Simulation summary

[PBEsol+D3(BJ)] ordered Mg0.5Zn0.5Te(010) surface (Pna21), 17.7-Å-thick slab: specific surface energy = 0.56 J/m2
[r2SCAN+rVV10] Ir8RhTi3 (P2/m): atomic volume = 14.1 Å³ per atom
[PBEsol+DMFT] alpha-FeSi2(110) surface, 7.6-Å-thick slab: largest paramagnetic-state d-shell local moment at long times = 0.348 μB, maximum short-time (τ = 0) d-shell moment = 1.668 μB, mass enhancement m*/m = 1.311
[DD-r2SCANH] ordered Rb0.5K2.5As (P3m1): computed max. energy gap near E_F = 1.011 eV, computed electronic gap between occupied and empty levels = 1.011 eV
[HISS] AgCu5Pd2 (I4/mmm), Au at the Cu position (next to 2 Ag, 6 Cu and 4 Pd), substitution level 1/20: electronic density of states near the Fermi level (within about 0.4 eV) = 0.214 states/eV per atom
[HSE] Al3CuFe2(110) surface (P4/mmm), 4.1-Å-thick slab: computed energy band gap = 0.00 eV
[r²SCAN] Al6CuRu7 (P4/mmm), Ge at the Al position (site 2 of 3), 8.33% Ge-doped: lattice parameter a = 2.977 Å, cell parameter along the c axis = 20.82 Å, average distance from the dopant site to its 8 nearest neighbors = 2.565 Å, lattice volume change on a per-atom basis = -0.019 %
[r²SCAN] Al2NiTi (P3m1), Pt at the Ni position, substitution level 1/9: lattice parameter a = 2.808 Å, cell parameter along the c axis = 8.518 Å, average distance from the dopant site to its 12 nearest neighbors = 2.725 Å, lattice volume change on a per-atom basis = 0.951 %